Computed values

Within MACE-MPA-0 (machine-learned potential), NbV2B2C [P-3m1] is found to have a bulk elastic modulus of 282 GPa.
HgCdCs2F6 [Fm-3m] was studied in DFT-PBE (remark: doubtful), where its directional harmonic mean hole mass ⟨1/m_h*⟩⁻¹ equals 0.928 m0.
Within PET-MAD-S 1.6 (machine-learned potential), NbTiCN [P4/mmm] is found to have an average volume per atom of 11 A^3/atom.
Within CHGNet 0.3.0 (machine-learned potential), the RuZrN2 (11-20) surface [R-3m] (6.6 Å film) is found to have a surface formation energy of 0.4 J/m².
La substituting for Ca in Ca2Ge [I4/mmm] (under +1.5% of biaxial strain in the (001) plane, 1 in 16) was studied in DFT-PBE, where its cell length a equals 5.174 Å, its c-axis length equals 7.193 Å, its average nearest-neighbor distance at the 4-coordinate dopant site equals 3.125 Å and its relative change in volume per atom equals 0.129 %.
Within DFT-PBEsol, NbZr3C4 [R-3m] is found to have a density of states within about 0.4 eV of the Fermi energy of 0.250 states/eV per atom.
Within r2SCAN+D3(BJ), a sheet of CdZnCl4 [C2/m] (3 layers) is found to have a computed band gap E_g of 4.5 eV.
Within HSE06@PBE, a two-dimensional crystal of LuYCl6 [C2] (4 layers) is found to have an ionisation energy of 9.2 eV.